Simulation summary

| formula | system | functional | remark | result |
|---|---|---|---|---|
| a-TiO₂ with a surface OH coverage of 4.1 per nm² | reaction O-H* + TiCl4 → O-TiCl3* + HCl at a full inhibitor layer of (dimethylamino)trimethylsilane (bound by SiMe3(NMe2) + H* → SiC3H9* + C2H7N; 3.4 per nm²), less one molecule per cell,, 1.46 nm² supercell, gas pressure 10 Pa | transition-state theory on HSE06-D3(BJ)//r²SCAN+rVV10 | not checked against measurements; one patch of a glass that a learned potential made; with estimated vibrations | log10 of the net rate per site in s⁻¹ at 150 °C, ignoring competing reactions 3.3; log10 of the net rate per site in s⁻¹ at 250 °C, ignoring competing reactions 3.2; log10 of the net rate per site in s⁻¹ at 350 °C, ignoring competing reactions 2.6 |
| amorphous Si₂N₂O surface terminated with 1.7 NH₂, 3.4 OH and 3.4 NH groups per nm² | reaction O-H* + Hf(MeCp)2Me(OMe) → O-Hf(MeCp)2(OMe)* + CH4 (Hf(MeCp)2Me(OMe) = methoxo(methyl)bis(methylcyclopentadienyl)hafnium), 1.18 nm² supercell, gas pressure 10 Pa | transition-state theory on r²SCAN+rVV10 | this method missed its lab check on sticking probabilities; its edge-sharing tetrahedra may be unusually reactive; one patch of a glass that a learned potential made; the slab has a lower form; with estimated vibrations | log10 of the net rate per site in s⁻¹ at 150 °C, ignoring competing reactions -1.5; log10 of the net rate per site in s⁻¹ at 250 °C, ignoring competing reactions -2.1; log10 of the net rate per site in s⁻¹ at 350 °C, ignoring competing reactions -2.5; log10 of the net rate per site in s⁻¹ at 450 °C, ignoring competing reactions -2.7 |
| Al₂O₃ (amorphous, 7.2 surface F per nm²) | reaction HfCl4 → HfCl3* + Cl* at a full inhibitor layer of aniline (bound by aniline → aniline*; 0.9 per nm²), 1.11 nm² of surface per supercell | r²SCAN+rVV10 | not checked against measurements; in the adsorbed product the ligand only bridges to the surface; one patch of a glass that a learned potential made; the slab has a lower form | energy of the adsorbed products relative to the separated reactants -1.42 eV |
| bare (100)-oriented Ge substrate with p(2×2)-ordered buckled dimers vs. an a-SiO₂ substrate with 4.1 surface OH groups/nm² | initial uptake of Ge2H6 with no inhibitor, P_prec = 10 Pa | transition-state theory on r²SCAN+rVV10 (no better than guessing on published processes) | this method missed its lab check on sticking probabilities; first steps on ideal surfaces, not a film's selectivity; one patch of a glass that a learned potential made; the limits are for a further step that takes 1 s or no time; the slab has a lower form; this approach missed its lab check on selectivity; uptake on bare Ge is rough | lower-bound log10 uptake selectivity (rate on bare Ge over rate on SiO₂) at 600 °C 6.9; upper-bound log10 relative uptake rate on clean, unpassivated Ge with respect to SiO₂ at 600 °C 8.0 |
| a-SiO₂ with a surface OH coverage of 4.1 per nm² | reaction [C8H17O3P]H* + HfCl4 → [C8H17O3P]HfCl3* + HCl at a full inhibitor layer of octylphosphonic acid (bound by OctPO3H2 + OH* → PC8H18O3* + H2O; 4.1 per nm²), less one molecule per cell,, 1.45 nm² of surface per supercell | HSE06-D3(BJ)//r²SCAN+rVV10 | not checked against measurements; a higher saddle may lie on the way; from a constrained structure, not a true saddle; one patch of a glass that a learned potential made; the products lie above the transition state; the reference layer relaxed to a lower form; the slab has a lower form | transition-state energy relative to the separated reactants -0.25 eV |
| 2×1-reconstructed Ge(100) with both atoms of each dimer terminated by one H apiece | MoF6 adsorbed, 1.28 nm² supercell, gas pressure 10 Pa | transition-state theory on optB88-vdW//r²SCAN+rVV10 | not checked against measurements; an electron probably moves on adsorption | log10(θ) at adsorption-desorption equilibrium for the intact molecule, 250 °C, reactions ignored -3.4 |
| clean Cu(111) | reaction [CHO2]* + Ru(tmm)(CO)3 → [CHO2]Ru(tmm)(CO)2* + CO (Ru(tmm)(CO)3 = tricarbonyl(trimethylenemethane)ruthenium) at a full inhibitor layer of HCOOH (bound by HCOOH → CHO2* + ½ H2; 6.7 per nm²), less one molecule per cell,, 1.48 nm² of surface per supercell | r²SCAN+rVV10 | - | Bader charge on the reacting O atom in the transition state -1.22 e; Bader charge on the reacting Ru atom in the transition state 0.88 e; Bader charge on the reacting C atom in the transition state 0.95 e |
| bare NiAl(110) | reaction Ru(EtCp)2 → C14H17Ru* + H* (by C-H scission; Ru(EtCp)2 = bis(ethylcyclopentadienyl)ruthenium) at a full inhibitor layer of aniline (bound by aniline → C6H6N* + ½ H2; 4.3 per nm²), less one molecule per cell,, 0.92 nm² cell | rev-vdW-DF2//r²SCAN+rVV10 | not checked against measurements; crowded by its periodic images | energy barrier with respect to the adsorbed state 2.02 eV |
| a-HfO₂ with a surface OH coverage of 6.7 per nm² | reaction [C6H5FN]* + HfCl4 → Cl* + [C6H5FN]HfCl3 at a full inhibitor layer of FC6H4NH2 (bound by FC6H4NH2 + OH* → C6H5NF* + H2O; 3.3 per nm²), 1.19 nm² supercell, gas pressure 10 Pa | transition-state theory on HSE06-D3(BJ)//r²SCAN+rVV10 | not checked against measurements; from a constrained structure, not a true saddle; one patch of a glass that a learned potential made; the constraint may raise the top; with estimated vibrations | log k (base 10, k in s⁻¹) for the surface reaction from the adsorbed state at 250 °C 7.2 |
| bare (010) surface plane of NiSi (Pnma indexing, shortest cell edge along b) | tricarbonyl(trimethylenemethane)ruthenium adsorbed on a full inhibitor layer of butanethiol (bound by BuSH → C4H9S* + H*; 4.4 per nm²), less one molecule per cell,, 1.13 nm² of surface per supercell | optB88-vdW//r²SCAN+rVV10 | not checked against measurements; a better pose may have been missed; includes a rearrangement of the surface; the reference layer relaxed to a lower form; the slab has a lower form | energy of molecular adsorption, with negative values meaning bound -0.37 eV |
| Si(100)-(2×1), with one H on each dimer atom, carrying the product of MoOF4 → MoOF4* (with new covalent bonds, with further changes of bonds) | reaction MoF4(μ-O)* + H2 → MoHF3(μ-O)* + HF, 1.18 nm² supercell, gas pressure 10 Pa | transition-state theory on HSE06-D3(BJ)//r²SCAN+rVV10 | not checked against measurements; a higher saddle may lie on the way; other bonds change too; the precursor's own reaction is doubtful; the saddle may be that of another motion | Arrhenius activation energy E_a with the adsorbed state as initial state, T = 250 °C 0.91 eV; log k (base 10, k in s⁻¹) for the surface reaction from the adsorbed state at 250 °C 5.0; log10 k_r (reverse reaction, k_r in s⁻¹) at 250 °C 9.5; log10 of the reaction probability at 250 °C -9.2 |
| clean W(110) | HfCl4 adsorbed on a full inhibitor layer of pinacolborane (bound by HBpin → BC6H12O2* + ½ H2; 2.7 per nm²), less one molecule per cell,, 1.48 nm² supercell, gas pressure 10 Pa | transition-state theory on rev-vdW-DF2//r²SCAN+rVV10 | not checked against measurements; the inhibitors move aside, over an unknown barrier; with estimated vibrations | log10(θ) at adsorption-desorption equilibrium for the intact molecule, 250 °C, reactions ignored 0.0 |